Crystal, Case, Method, Remark, Vertical emission energy for radiative electron capture at charge state +2 [eV], "Vertical excitation energy from the defect level to the CBM, initial charge state +1 [eV]"
baddeleyite-type HfO2, "Sn_Hf-v_O pair, 3-fold Hf-coordinated O site, mean distance 2.08 Å, total magnetic moment 0 μB for q = +2 and 1 μB for q = +1, metastable configuration for q = +1", DD-r2SCAN, one charge is never the lowest (negative U); such values missed their lab check, 1.15, 4.42